Task: estimate the r2SCAN meta-GGA result for ZrSiSb (P4/nmm).
Answer: antimony electric field gradient (Vzz) 6.77 ×10²¹ V/m², quadrupole asymmetry parameter for antimony 0.00, absolute value of the nuclear quadrupole coupling constant of antimony 88.9 MHz and highest zero-field quadrupole resonance frequency of the Sb nuclei 26.7 MHz

Q: What does r2SCAN meta-GGA give for YRuCuSi2 (I-4m2)?
A: The copper electric field gradient (Vzz) is 1.84 ×10²¹ V/m², the quadrupole asymmetry parameter for copper is 0.00, the absolute value of the nuclear quadrupole coupling constant of copper is 9.79 MHz, the highest zero-field quadrupole resonance frequency of the Cu nuclei is 4.89 MHz, the silicon electric field gradient (Vzz) is -2.29 ×10²¹ V/m² and the quadrupole asymmetry parameter for silicon is 0.04.

Q: What does r2SCAN meta-GGA give for tetragonal Ba2PdAg (P4/mmm, No. 123)?
A: The barium electric field gradient (Vzz) is -0.07 ×10²¹ V/m², the quadrupole asymmetry parameter for barium is 0.00, the absolute value of the nuclear quadrupole coupling constant of barium is 0.383 MHz, the highest zero-field quadrupole resonance frequency of the Ba nuclei is 0.191 MHz, the palladium electric field gradient (Vzz) is -0.31 ×10²¹ V/m² and the quadrupole asymmetry parameter for palladium is 0.00.

Task: estimate the r2SCAN meta-GGA result for orthorhombic Y2WO6 (yttrium oxytungstate) (P2_12_12_1, No. 19).
Answer: tungsten electric field gradient (Vzz) 15.2 ×10²¹ V/m² and quadrupole asymmetry parameter for tungsten 0.65

Task: estimate the r2SCAN meta-GGA result for tetragonal ZrGa (I4_1/amd, No. 141).
Answer: zirconium electric field gradient (Vzz) -1.95 ×10²¹ V/m², quadrupole asymmetry parameter for zirconium 0.22, absolute value of the nuclear quadrupole coupling constant of zirconium 8.29 MHz, highest zero-field quadrupole resonance frequency of the Zr nuclei 2.46 MHz, gallium electric field gradient (Vzz) 2.60 ×10²¹ V/m² and quadrupole asymmetry parameter for gallium 0.89

Q: What does r2SCAN meta-GGA give for Ca2Pd4GeSb3 (P-4m2)?
A: The calcium electric field gradient (Vzz) is 0.73 ×10²¹ V/m², the quadrupole asymmetry parameter for calcium is 0.30, the absolute value of the nuclear quadrupole coupling constant of calcium is 0.725 MHz, the highest zero-field quadrupole resonance frequency of the Ca nuclei is 0.154 MHz, the germanium electric field gradient (Vzz) is -8.79 ×10²¹ V/m² and the quadrupole asymmetry parameter for germanium is 0.00.

Q: What does r²SCAN+U give for rhombohedral LiMn2Cr3O8 (R3m, No. 160)?
A: The lithium electric field gradient (Vzz) is -0.045 ×10²¹ V/m², the quadrupole asymmetry parameter for lithium is 0.00, the absolute value of the nuclear quadrupole coupling constant of lithium is 0.043 MHz, the highest zero-field quadrupole resonance frequency of the Li nuclei is 0.022 MHz, the chromium electric field gradient (Vzz) is -3.16 ×10²¹ V/m² and the quadrupole asymmetry parameter for chromium is 0.57.

Q: What does r²SCAN+rVV10 give for K3CdCl5 (I4/mcm)?
A: The cadmium electric field gradient (Vzz) is -3.94 ×10²¹ V/m² and the quadrupole asymmetry parameter for cadmium is 0.00.

Q: What does r2SCAN meta-GGA give for tetragonal KRu4O8 (I4/m, No. 87)?
A: The potassium electric field gradient (Vzz) is 1.98 ×10²¹ V/m², the quadrupole asymmetry parameter for potassium is 0.00, the absolute value of the nuclear quadrupole coupling constant of potassium is 2.89 MHz, the highest zero-field quadrupole resonance frequency of the K nuclei is 1.44 MHz, the ruthenium electric field gradient (Vzz) is 9.41 ×10²¹ V/m² and the quadrupole asymmetry parameter for ruthenium is 0.64.

Task: estimate the r²SCAN+rVV10 result for C7H5FO3 (P21/c).
Answer: fluorine electric field gradient (Vzz) 27.6 ×10²¹ V/m² and quadrupole asymmetry parameter for fluorine 0.24

Q: What does r²SCAN+rVV10 give for monoclinic ordered Sn2Se0.5S2.5 (C2/m, No. 12)?
A: The selenium electric field gradient (Vzz) is -15.3 ×10²¹ V/m² and the quadrupole asymmetry parameter for selenium is 0.33.

Q: What does r2SCAN meta-GGA give for TbRhIn (P-62m)?
A: The indium electric field gradient (Vzz) is -2.36 ×10²¹ V/m², the quadrupole asymmetry parameter for indium is 0.69, the absolute value of the nuclear quadrupole coupling constant of indium is 44.0 MHz and the highest zero-field quadrupole resonance frequency of the In nuclei is 7.04 MHz.

Task: estimate the r2SCAN meta-GGA result for Mn5Ga2B2 (Cmce).
Answer: gallium electric field gradient (Vzz) -7.10 ×10²¹ V/m², quadrupole asymmetry parameter for gallium 1, absolute value of the nuclear quadrupole coupling constant of gallium 29.4 MHz, highest zero-field quadrupole resonance frequency of the Ga nuclei 16.9 MHz, boron electric field gradient (Vzz) 0.12 ×10²¹ V/m² and quadrupole asymmetry parameter for boron 0.53

Q: What does r²SCAN+U give for trigonal SrNbV2O8 (P-3m1, No. 164)?
A: The strontium electric field gradient (Vzz) is -9.59 ×10²¹ V/m², the quadrupole asymmetry parameter for strontium is 0.00, the absolute value of the nuclear quadrupole coupling constant of strontium is 70.8 MHz, the highest zero-field quadrupole resonance frequency of the Sr nuclei is 11.8 MHz, the niobium electric field gradient (Vzz) is -2.09 ×10²¹ V/m² and the quadrupole asymmetry parameter for niobium is 0.00.

Q: What does r²SCAN+rVV10 give for CsRbHfTe3 (C2/c)?
A: The cesium electric field gradient (Vzz) is -5.45 ×10²¹ V/m², the quadrupole asymmetry parameter for cesium is 0.39, the absolute value of the nuclear quadrupole coupling constant of cesium is 0.452 MHz, the highest zero-field quadrupole resonance frequency of the Cs nuclei is 0.095 MHz, the rubidium electric field gradient (Vzz) is -3.29 ×10²¹ V/m² and the quadrupole asymmetry parameter for rubidium is 0.49.

Task: estimate the r²SCAN+U result for monoclinic SrFe2(SeO3)4 (P2/m, No. 10).
Answer: strontium electric field gradient (Vzz) 2.41 ×10²¹ V/m², quadrupole asymmetry parameter for strontium 0.94, absolute value of the nuclear quadrupole coupling constant of strontium 17.8 MHz and highest zero-field quadrupole resonance frequency of the Sr nuclei 2.74 MHz